Simulation summary

Q: What does PET-MAD-S 1.6 (machine-learned potential) give for TiRuGe in P4/nmm?
A: The E_f is -0.61 eV per atom.